Formula; Space group; System; Theory; Remark; Result
tetragonal AgZn2GaSe4; I-42m, no. 121; P-on-Se substitution, substituted fraction x = 1/16; vdW-DF-C09; doubtful: it includes the strain energy of another functional's geometry; ΔE_sub 1.55 eV
CoCuF6; C2/m; Ag substituting for Cu, 1 in 4; r²SCAN+rVV10; doubtful; "a-axis lattice constant 4.827 angstrom; b lattice parameter 8.185 angstrom; lattice parameter c 4.824 angstrom; average bond length at the dopant site (6 nearest neighbors) 2.067 angstrom; volume change per atom 2.156 %"
monoclinic ZrSnPtSe5S; Cm, no. 8; -; HSE06 hybrid DFT; -; computed bandgap 1.31 eV
hexagonal Zr6VTe2; P-62m, no. 189; -; WC; -; near-Fermi-level density of states (DOS, window half-width ≈ 0.4 eV) 0.916 states/eV per atom
Nb5Si3; Fmmm; Ir substituting for Si (10-fold site), 1 in 12; TM; -; near-Fermi-level density of states (DOS, window half-width ≈ 0.4 eV) 0.464 states/eV per atom
cubic titanium(IV) carbide; -; Cr-on-Ti substitution, 3.7% Cr-doped; HISS; -; near-Fermi-level density of states (DOS, window half-width ≈ 0.4 eV) 0.137 states/eV per atom
monoclinic Sr2AuIn3 (010) surface; Cm, no. 8; 4.9 Å thick; r2SCAN meta-GGA; -; electron work function 3.33 eV
orthorhombic TaAlB (100) surface; Cmcm, no. 63; 9.9 Å thick; PET-OMat-S (machine-learned potential); -; surface energy σ 2.70 J/m2
hexagonal SrIrZn2 (10-10) surface; P63/mmc, no. 194; 7.4 Å thick; DFT (PBEsol); doubtful; electron work function 3.47 eV
tetragonal YSi3; I4/mmm, no. 139; Co-on-Si substitution (site 2 of 2), substituted fraction x = 1/24; r²SCAN+SOC; -; near-Fermi-level density of states (DOS, window half-width ≈ 0.4 eV) 0.342 states/eV per atom
orthorhombic HfSnO4; Cmmm, no. 65; Sb-on-Sn substitution, substituted fraction x = 1/8; HSE06 hybrid DFT; -; "computed maximum bandgap in the neighbourhood of the Fermi energy 3.245 eV; computed electronic gap between occupied and empty levels 0.000 eV"
cubic Sr2FeRuO6; Fm-3m, no. 225; -; r2SCAN meta-GGA; -; net spin moment 0.80 μB per atom